{"formula": "Ti2Co3Al", "sg": "Cmmm", "case": "Zr incorporated on the Ti sublattice, 1 of 8 replaced", "xc": "r²SCAN", "substitution energy [eV]": 0.69}
{"formula": "BaSr2Fe2O6", "sg": "I4/mmm", "case": "(101) surface, 7.6 Å film", "xc": "HSE", "remark": "not the ground state; doubtful: this k-mesh is coarse for a metal", "VBM depth below vacuum [eV]": 4.59}
{"formula": "SnSi11", "sg": "P31m", "case": "neutral O interstitial, calculated in a cell of 36 atoms", "xc": "GFN1-xTB (tight binding)", "remark": "doubtful", "calculated width of the largest electronic gap close to E_F [eV]": 0.376, "calculated electronic gap between occupied and empty levels [eV]": 0.376}
{"formula": "InGaSe3", "sg": "C2/m", "case": "nanosheet, 1L", "xc": "rVV10", "electron affinity χ [eV]": 5.21}
{"formula": "Au5Cu4Ga2", "sg": "C2/m", "xc": "GAM", "density of states within about 0.4 eV of the Fermi energy [states/eV per atom]": 0.274}
{"formula": "rhombohedral Ba2BiTaO6", "case": "neutral Ta antisite on the Bi site, 40-atom supercell, referenced to the pure elements", "xc": "HSE", "remark": "doubtful: it includes the strain energy of another functional's geometry", "formation energy [eV]": -1.74}
{"formula": "cubic Sr2NiMoO6", "xc": "MACE-MPA-0 (machine-learned potential)", "longitudinal wave speed c_L in a polycrystal [km/s]": 6.646, "aggregate shear-wave velocity V_S [km/s]": 3.683, "θ_D from elastic constants [K]": 523.3}
{"formula": "B8 BaO (10-10) surface", "case": "film thickness 6.5 Å", "xc": "BLYP", "remark": "doubtful: it includes the strain energy of another functional's geometry", "γ_surf [J/m²]": 0.64}
{"formula": "FeAg2CuO4", "sg": "P2/m", "case": "neutral Cu monovacancy, calculated in a cell of 32 atoms", "xc": "r²SCAN", "total spin magnetic moment of the cell [Bohr magnetons]": 6.983, "max. atomic spin moment m_s [Bohr magnetons]": 1.836}
{"formula": "Cd4HgZnTe6", "sg": "R3", "case": "Bi incorporated on the Te sublattice (next to 4 Cd), 1 of 12 replaced", "xc": "PBE0", "remark": "doubtful: a missing or small moment may come from starting with too little spin, or none", "calculated width of the largest electronic gap close to E_F [eV]": 0.652, "total spin magnetic moment of the cell [Bohr magnetons]": 0.000, "max. atomic spin moment m_s [Bohr magnetons]": 0.000}
{"formula": "Ba2CuSi3", "sg": "Fmmm", "xc": "GGA-PBEsol", "density of states within about 0.4 eV of the Fermi energy [states/eV per atom]": 0.408}
{"formula": "BaPt4Al6", "sg": "P-6m2", "case": "neutral Pt monovacancy (8-fold site), 33-atom supercell, referenced to the pure elements", "xc": "HSE", "remark": "doubtful: it includes the strain energy of another functional's geometry", "formation energy [eV]": 3.00}